First-principles data

We ran PET-MAD-S 1.6 (machine-learned potential) on BeZn3Se2Te2 (Pmm2) (at 4.5 GPa) and found that its mean atomic volume is 22 Å^3/atom.

We ran DFT-HSE06 on La2ZnO2 (I4/mmm) and found that its elastic stiffness coefficient c33 is 84.38 GPa, its elastic stiffness coefficient c44 is 9.17 GPa, its ν_VRH is 0.324, its polycrystalline longitudinal elastic wave velocity v_l is 3.969 km s⁻¹, its transverse wave speed c_T in a polycrystalline solid is 2.025 km s⁻¹ and its Debye temperature from elastic constants is 240.8 K.

We ran SCAN on Ni2CuIn (P4/mmm) and found that its mean atomic volume is 13 Å^3/atom.

We ran DFT-PBEsol on MoCo2 (Immm) and found that its density is 10.10 g/cm³, its mean distance to the closest neighbouring atom is 2.504 Å, its unit-cell parameter a is 2.566 Å, its lattice parameter b is 3.573 Å, its c-axis lattice parameter is 7.667 Å and its ⟨d_NN⟩ (Mo site, 12-fold coordination) is 2.557 Å.

When B2AsSb (P-4m2) is calculated with PBEsol on HSE06 bands + spin-orbit coupling (remark: doubtful), the hole mobility along the stress direction at 300 K is 3347 cm²/Vs and the 300 K mobility of holes averaged over directions perpendicular to the stress is 3345 cm²/Vs.

We ran DFT-r2SCAN on MgRhCu2 (I-4m2) and found that its phonon resistivity ρ_ph perpendicular to c at T = 300 K is 8.505 micro-ohm cm, its phonon-limited resistivity along the c axis at 300 K is 6.749 micro-ohm cm, its EPC constant λ is 0.182 and its mean free path l_e of conduction electrons at 300 K is 14.77 nm.

We ran DFT-PBEsol on ordered Si0.5Ge0.5 (P-3m1) ((0001) in-plane biaxial strain of +1.5%) and found that its mean atomic volume is 22 Å^3/atom.

When YHfSb (P4/nmm) is calculated with DFT-HSE06, the calculated energy band gap is 0.0 eV.

When TaIrCu2 (I4/mmm) is calculated with vdW-DF, the mean atomic volume is 15 Å^3/atom.

When Ta2O5 (Pmmn) (-3% strain applied along the [010] axis) is calculated with DFT-PBEsol, the strain energy per atom is 9.667 meV/atom and the axial stress under uniaxial loading (tensile positive) is -7.401 GPa.

We ran EAM (force field) on NiPd5 (Cmmm) and found that its polycrystalline shear modulus in the Voigt-Reuss-Hill approximation is 52.07 GPa, its Young's modulus (Voigt–Reuss–Hill average) is 143.1 GPa, its ν_VRH is 0.374, its polycrystalline longitudinal elastic wave velocity v_l is 4.743 km s⁻¹, its transverse wave speed c_T in a polycrystalline solid is 2.130 km s⁻¹ and its Debye temperature from elastic constants is 295.1 K.

When TaAuCuZn (F-43m) is calculated with HSEsol, the DOS near E_F (about ±0.2 eV) is 0.364 states/eV per atom and the average Fermi velocity is 5.670 10⁵ m/s.